Simulation summary

Compound & System & Method & Remark & Result \\
\hline
methylated amorphous SiO2 (a model of SiOCH), with 2.8 Si-CH3 and 1.4 OH per nm² & reaction [C4H7O2]* + Ru(EtCp)2 → EtCp* + [C4H7O2]Ru(EtCp) (Ru(EtCp)2 = bis(ethylcyclopentadienyl)ruthenium) at a full inhibitor layer of butanoic acid (bound by nPrCOOH + OH* → C4H7O2* + H2O; 0.7 per nm²), 1.45 nm² cell & rev-vdW-DF2//r²SCAN+rVV10 & not checked against measurements; a higher saddle may lie on the way; from a constrained structure, not a true saddle; one patch of a glass that a learned potential made; the slab may have a lower form & TS energy relative to separated reactants 2.34 eV; activation barrier relative to the adsorbed state 2.96 eV \\
amorphous Al$_2$O$_3$ with 7.2 OH per 100 Å² of surface & reaction [C2H2N3]H* + MoCl5 → [C2H2N3]MoCl4* + HCl at a full inhibitor layer of 1,2,4-triazole (bound by triazole + OH* → C2H2N3* + H2O; 2.7 per nm²), simulation cell cross-section 1.11 nm² & optB88-vdW//r²SCAN+rVV10 & not checked against measurements; one patch of a glass that a learned potential made; the slab has a lower form & TS energy relative to separated reactants 1.00 eV; activation barrier relative to the adsorbed state 2.75 eV; reaction energy from the separated reactants to the separated products 0.69 eV \\
hydroxylated monoclinic ZrO2(-111), with 4.5 bridging OH per nm² & reaction Hf(MeCp)2Me(OMe) → Hf(MeCp)2(OMe)* + Me* (Hf(MeCp)2Me(OMe) = methoxo(methyl)bis(methylcyclopentadienyl)hafnium), 1.33 nm² cell & r²SCAN+rVV10 & this method missed its lab check on barriers & TS energy relative to separated reactants -0.58 eV \\
clean Mo(110) surface & reaction [C6H5N]H* + Ru(EtCp)2 → [C6H5N]Ru(EtCp)* + EtCpH (Ru(EtCp)2 = bis(ethylcyclopentadienyl)ruthenium) at a full inhibitor layer of aniline (bound by aniline → C6H6N* + ½ H2; 2.6 per nm²), simulation cell cross-section 1.54 nm² & r²SCAN+rVV10 & not checked against measurements & TS energy relative to separated reactants 2.87 eV; activation barrier relative to the adsorbed state 3.68 eV; reaction energy from the separated reactants to the adsorbed products 2.65 eV; reaction energy from the separated reactants to the separated products 1.82 eV \\